SrRuCoO6 in P-31m, #162; PBEsol; density of states within about 0.4 eV of the Fermi energy 0.567 states/eV per atom; spin polarization near the Fermi level -28.20 %; largest local spin magnetic moment μ_spin 1.129 μB; configurational energy (P312 ordering taken as zero) 65.30 meV atom⁻¹